DFT results

## Si2N2O, PKA on the N sublattice, sinoite structure, axes c < b < a, bonded to 3 Si, 200-atom cell at 0 K, kicked along [0.71 -0.33 1], 32° from pointing at a bonded neighbour, on a line that passes 0.9 Å from the Si atom 1.4 Å ahead, one trajectory after a recoil of 29.7 eV
r2SCAN molecular dynamics results
distance of the struck atom from its site (at 292.04 fs): 5.18 Å

## GaN [P6_3mc, No. 186], PKA on the N sublattice, wurtzite structure, bonded to 4 Ga, 192-atom cell at 0 K, kicked along [-1 0.57 0.43 0.55], 33° from pointing at a bonded neighbour, on a line that passes 1.1 Å from the Ga atom 1.6 Å ahead, one trajectory after a recoil of 17.2 eV
r2SCAN molecular dynamics results
distance of the struck atom from its site (at 293.11 fs): 3.72 Å
distance of the struck atom from its site (at 440.48 fs): 4.07 Å

## HfO2, PKA on the O sublattice, monoclinic baddeleyite structure, axes a < b < c, β = 99°, bonded to 3 Hf, 192-atom cell at 0 K, kicked about 3° off [010], 40° from pointing at a bonded neighbour, on a line that passes 1.2 Å from the O atom 2.5 Å ahead, one trajectory after a recoil of 22.6 eV
r2SCAN molecular dynamics results
distance of the struck atom from its site (at 314.28 fs): 3.75 Å
distance of the struck atom from its site (at 468.03 fs): 3.81 Å
distance of the struck atom from its site (at 704.27 fs): 3.83 Å

## MgO [Fm-3m, No. 225], PKA on the O sublattice, bonded to 6 Mg, 184-atom cell at 0 K, kicked about 3° off [211], 33° from pointing at a bonded neighbour, on a line that passes 1.1 Å from the Mg atom 1.8 Å ahead, one trajectory after a recoil of 42.8 eV
r2SCAN molecular dynamics results
distance of the struck atom from its site (at 2.48 fs): 0.56 Å
distance of the struck atom from its site (at 3.98 fs): 0.88 Å
distance of the struck atom from its site (at 5.53 fs): 1.19 Å
distance of the struck atom from its site (at 8.42 fs): 1.68 Å
distance of the struck atom from its site (at 12.42 fs): 2.28 Å
distance of the struck atom from its site (at 19.14 fs): 2.66 Å